Calculated properties

Crystal & Symmetry & Theory & Lattice anharmonicity σ at 600 K (SCPH with an r²SCAN-corrected force field, zero-point effects omitted) & Lowest static phonon frequency among unit-cell-doubling modes at 600 K from SCPH using an r²SCAN-corrected interatomic potential [cm^-1] & Lowest static optical phonon frequency at Γ (SCPH, r²SCAN-corrected potential, 600 K) [cm^-1] & Lowest static phonon frequency in the supercell at 600 K (SCPH, r2SCAN-corrected potential) [cm^-1] & SCPH volume V at T = 600 K with an interatomic potential corrected to the r2SCAN level [Å3/atom] & Anharmonicity measure σ at 600 K from SCPH with an r2SCAN+rVV10-corrected potential \\
\hline
indium monoselenide (InSe) & I4/mmm & self-consistent phonons (a learned potential corrected by r²SCAN+rVV10, on DFT's structure as the potential relaxed it when warm) & 0.45 & -26 & -19 & -26 & 25.45 & 0.464 \\